Simulation summary

HSE06 with spin-orbit coupling run on NaPbIF2 (space group I4mm, No. 107) finished: valence-band-edge valley splitting calculated with HSE06 = 46 meV, offset of the smallest direct gap above the band gap from the HSE06 hybrid functional with spin-orbit interaction = 0.15 eV